Computed values

r²SCAN+SOC gives CaInSn (space group No. 194) (at 1.5 GPa) an atomic volume of 26.0 Å³/atom. GGA-PBEsol predicts that MoRu6Co (space group No. 35) (+1.6% uniaxial strain along [010], other dimensions held) has a mean density of states in a window of roughly ±0.2 eV centred on EF of 0.994 states/eV per atom, an E(ε) − E(0) of 6.245 meV atom⁻¹ and a σ (uniaxial, tension positive) of 9.515 GPa. HSE gives zircon-type ScVO4 (space group No. 141) (-3.6% uniaxial strain along [001], other dimensions held) an average nearest-neighbor distance of 1.756 Å, a distance from scandium to the closest atom in its first coordination shell of 2.129 Å and a longest center-to-vertex distance in the Sc coordination polyhedron of 2.293 Å. GGA-PBEsol predicts that SrPdAl3 (space group No. 107) has a mean density of states in a window of roughly ±0.2 eV centred on EF of 0.453 states/eV per atom, a Hill-averaged shear modulus GH of 37.03 GPa, an aggregate Young's modulus Y (VRH) of 95.22 GPa, an elastic constant C11 of 125.5 GPa, an elastic constant C12 of 28.39 GPa and an elastic constant C13 of 60.99 GPa. HSE predicts that LaSbO4 (space group No. 88) has a calculated lowest direct band-gap energy E_dir of 4.594 eV. SevenNet-l3i5 (machine-learned potential) gives Na4Cu2I5Cl (space group No. 12) a formation energy from the elements of -0.97 eV per atom. r²SCAN gives ScAgIn2 (space group No. 123) (P4/mmm order with 33% unlike pairs) a ρ_calc of 7.545 g/cm3 and an average nearest-neighbor distance of 3.009 Å. mBEEF gives In2AlF6 (space group C2/m) an index of refraction at 193 nm of 1.809 and an extinction coefficient κ (λ = 193 nm) of 0.999.